Calculations on Y2PtCu in P21/m with r2SCAN yield an electronic DOS at the Fermi energy of 0.58 per eV per atom. Calculations on Co2 Ge1 Mn4 Si1 in No. 115 with r2SCAN yield an electronic DOS at the Fermi energy of 0.24 per eV per atom. Calculations on Al2 Ca1 Cu5 in No. 71 with r2SCAN yield an electronic DOS at the Fermi energy of 0.38 per eV per atom. Calculations on Ba2 Ga2 Zn1 in No. 71 with r2SCAN yield an electronic DOS at the Fermi energy of 0.57 per eV per atom. With r2SCAN, we obtain for Ag4 Ga5 Mg2 in No. 71 an electronic DOS at the Fermi energy of 0.33 per eV per atom. With r2SCAN, we obtain for Ge4 Pt2 Rh1 in No. 12 an electronic DOS at the Fermi energy of 0.22 per eV per atom. Calculations on Co1 In4 Sr1 in No. 51 with r2SCAN yield an electronic DOS at the Fermi energy of 0.28 per eV per atom. Calculations on La3MnAl3Ge2 in P-62m with r2SCAN yield an electronic DOS at the Fermi energy of 0.43 per eV per atom. With r2SCAN, we obtain for In1 Pd12 Sb3 in No. 123 an electronic DOS at the Fermi energy of 0.47 per eV per atom. Calculations on NbPd6Pt2 in C2/m with r2SCAN yield an electronic DOS at the Fermi energy of 0.71 per eV per atom. Calculations on Ca1 F8 La1 Na2 in No. 47 with r2SCAN yield an electronic DOS at the Fermi energy of 0.33 per eV per atom. Calculations on Ba2 In1 P1 Pd6 in No. 166 with r2SCAN yield an electronic DOS at the Fermi energy of 0.13 per eV per atom. With r2SCAN, we obtain for Al1 In1 N2 V4 in No. 187 an electronic DOS at the Fermi energy of 0.53 per eV per atom. With r2SCAN, we obtain for Al1 Ca1 in No. 63 an electronic DOS at the Fermi energy of 0.61 per eV per atom. With r2SCAN, we obtain for Dy-124 (Ba2DyCu4O8) an electronic DOS at the Fermi energy of 0.15 per eV per atom. With r2SCAN, we obtain for Ag4 Mg1 Y5 in No. 123 an electronic DOS at the Fermi energy of 0.69 per eV per atom.